Calculated properties

CoZn5 (P-62m) | r2SCAN with spin–orbit coupling | magneto-crystalline anisotropy energy density K$_{MCA}$ -0.21 MJ/m³ | magnetocrystalline anisotropy (MCA) -0.10 meV per magnetic atom
IrNb$_2$Ta$_3$ (Cmmm, no. 65) | DFT-r2SCAN | EFG tensor eigenvalue V$_{zz}$ for Ir -14.9 ×10²¹ V/m² | η of the EFG at Ir 0.14 | absolute value of the nuclear quadrupole coupling constant of iridium 294 MHz | highest NQR transition frequency for Ir 148 MHz
ordered Sn$_{0.875}$Ge$_{0.125}$O$_2$ (Immm, no. 71), Sb atom occupying a Ge lattice site (SbGe), in the growth that favours it most | r2SCAN with HSE06 band edges (remark: further charges may be stable; Its formation energy is below zero at every Fermi level, so either the crystal takes up this defect in bulk, or a competing phase that would limit it isn't listed) | formation energy for E$_F$ in the middle of the band gap -1.70 eV
rhombohedral NiCl$_2$(0001) covered by rhombohedral Ge$_4$As$_2$Te$_7$(0001) | r2SCAN+rVV10 with HSE06 band edges | valence band step from NiCl$_2$ to Ge$_4$As$_2$Te$_7$ 2.96 eV | conduction band step from NiCl$_2$ to Ge$_4$As$_2$Te$_7$ -1.15 eV
PuCu$_2$LaO$_2$Se$_2$ (P4mm, no. 99) | DFT-r2SCAN | average Bader charge of La 2.02 e | average Bader charge of Cu 0.35 e | average Bader charge of Pu 1.99 e | average Bader charge of O -1.33 e | average Bader charge of Se -1.03 e
GeO$_2$ (Ama2, no. 40), at 300 K | DFT-r2SCAN | wavenumber below which modes carry 90% of the heat in a polycrystal with 100 nm grains 199 cm-1
PuTl$_3$Rb$_3$Br$_8$ (R$\bar{3}$m, no. 166) | r2SCAN+rVV10 shifted to the HSE06 gap | real part of the refractive index at 589 nm with the electric field perpendicular to c 1.83 | c-axis refractive index at 589 nm 1.92
21H-SiC (P3m1), electrons | r2SCAN with spin–orbit coupling | maximum power factor divided by relaxation time at room temperature 5.3 ×10¹⁰ W/(m K² s) | maximum power factor divided by relaxation time at 600 K 18 ×10¹⁰ W/(m K² s) | maximum power factor divided by relaxation time at 900 K 35 ×10¹⁰ W/(m K² s)
V$_6$O$_5$F$_{19}$ (P1, no. 1) | r2SCAN+U+rVV10 | energy above the convex hull 21 meV/atom
PtMn$_2$Cr (P4/mmm, no. 123) | DFT-r2SCAN | η of the EFG at Mn 0.12
Rh$_2$AsO$_6$ (Pnnm, no. 58) | DFT-HSE06 | maximum absolute local magnetic moment on Rh (atomic-sphere integration) 0.46 Bohr magnetons | maximum absolute local magnetic moment on O (atomic-sphere integration) 0.11 Bohr magnetons
CuPt$_3$Sc$_3$Ge$_2$ (P$\bar{6}$2m, no. 189) | DFT-r2SCAN | EFG tensor eigenvalue V$_{zz}$ for Pt -9.66 ×10²¹ V/m² | η of the EFG at Pt 0.96